{"compound": "SiMe4 adsorbed on bare TiN(111), ending in Ti", "system": "coverage 1.08 per nm², reacted: split into SiC4H7 (on Ti) and 5 × H (on Ti), 5 C-H bonds opened", "method": "rev-vdW-DF2", "remark": "the same calculation in r2SCAN+rVV10 missed its lab check; other products may be lower", "reactive adsorption energy relative to the gas-phase molecule (negative = exothermic) [eV]": -5.30}
{"compound": "amorphous In-Ga oxide (In:Ga = 1:1)", "system": "O atom (bonded to 1 In and 2 Ga at 1.91 to 2.11 Å), defect-free, quenched sample 7", "method": "r2SCAN", "remark": "such values missed their lab check; a learned potential made the glass", "C_Q(¹⁷O) [MHz]": 4.19, "quadrupole asymmetry parameter η": 0.41}
{"compound": "otherwise clean GaAs(110)", "system": "reaction H* + H* → H2(g) (recombinative desorption) at two bonded surface atoms (Al-H and As-H), 1.35 nm² cell", "method": "transition-state theory on rev-vdW-DF2//r2SCAN+rVV10", "remark": "r2SCAN+rVV10 missed its lab check on barriers; a higher saddle may lie on the way", "decadic logarithm of the kinetic constant for passing over the barrier, k in s⁻¹, at 400 °C": 4.9, "decadic logarithm of the kinetic constant for passing over the barrier, k in s⁻¹, at 550 °C": 6.4, "decadic logarithm of the kinetic constant for passing over the barrier, k in s⁻¹, at 700 °C": 7.4}
{"compound": "formation of SiHI2 and HBr from SiH2I2 and a free Br atom via gas-phase abstraction", "method": "PW6B95-D3(BJ)//ωB97X-D3(BJ)", "ΔH of reaction at 298 K [kJ/mol]": -7.5}